First-principles data

DFT-r2SCAN predicts that Y$_2$Zn$_3$In (space group Fmmm, no. 69) has an average net Bader charge per Y atom of 1.61 e, an average net Bader charge per Zn atom of -0.72 e and an average net Bader charge per In atom of -1.07 e. DFT-r2SCAN predicts that ScMgAu$_2$Si$_2$ (space group P$\bar{6}$m2, no. 187) has an elastic constant C$_{11}$ of 222 GPa, an elastic constant C$_{12}$ of 95.7 GPa, an elastic constant C$_{13}$ of 62.5 GPa, an elastic constant C$_{33}$ of 150 GPa and an elastic constant C$_{44}$ of 55.7 GPa. DFT-r2SCAN gives Y$_2$RuGa$_8$ (space group P4/mmm, no. 123) an incompressibility of 86 GPa. r²SCAN+rVV10 gives Rb$_5$GdO$_4$ (space group Pmmn, no. 59) a Rb 4p orbital occupancy per atom of 6.0, a VBM-referenced center of mass of the occupied Rb 4p partial DOS of -10.63 eV, a Gd 5d orbital occupancy per atom of 1.5, a VBM-referenced center of mass of the occupied Gd 5d partial DOS of -1.09 eV, a Gd 4f orbital occupancy per atom of 7.1 and a VBM-referenced center of mass of the occupied Gd 4f partial DOS of -1.84 eV.